DFT results

Formula & Space group & Method & Formation energy [eV per atom] \\
\hline
nickel palladium antimonide NiPd3Sb4 & P2/m, no. 10 & OFR2 & -0.4 \\
Bi4Te5S & Cm & vdW-DF-cx & -0.2 \\
Zr6B4AsN3 & P-6m2, no. 187 & r2SCAN & -1.4 \\
Be2SnSiAs4 & Pc, no. 7 & r2SCAN & -0.3 \\
Hf4TlGaPbN2 & P3m1 & r2SCAN & -0.9 \\
Sc2PN & P63/mmc, no. 194 & r2SCAN & -1.7 \\
Cu-Ni-Al compound Cu2NiAl & Pmma, no. 51 & r2SCAN & -0.3 \\
Tl4Sr8PdUNb10O40 & P4/m, no. 83 & r²SCANh & -2.8 \\
zirconium niobium nitride Zr2Nb3N6 & P63/mcm, no. 193 & r2SCAN & -1.6 \\
zinc scandium gallium oxide Zn2ScGaO5 & P63/mmc, no. 194 & r2SCAN & -2.4 \\
In4Sb3Se & I-42m, no. 121 & r²SCAN+rVV10 & -0.2 \\
Y-Ir compound YIr3 & P63/mmc, no. 194 & r2SCAN & -0.7 \\